When an O atom (bonded to 1 In, 2 Ga and 1 Zn; 3.43 Å from the defect) at interstitial H (charge +1; as a hydroxyl; nearest metals Ga at 2.3 Å, In at 2.5 Å, Ga at 2.5 Å, Zn at 2.6 Å and Ga at 2.7 Å) in a-InGaZnO$_{4}$ (cooling rate 270 K/ps) is calculated with r²SCAN (remark: such values missed their lab check; a learned potential made the glass), the ¹⁷O quadrupole coupling constant (C_Q) is 2.82 MHz and the electric field gradient asymmetry parameter is 0.80.